Ca$_{2}$Pt$_{3}$AgGe$_{4}$ [P-4m2, #115], neutral Pt monovacancy (VPt) (4-fold site), relative to the pure elements, supercell of 30 atoms by PBEsol => formation energy 1.8 eV
ordered Sn$_{0.125}$Ge$_{0.25}$Si$_{0.625}$ [I-42m, #121], neutral Ge monovacancy (VGe), relative to the pure elements, supercell of 32 atoms by r2SCAN => formation energy 3.8 eV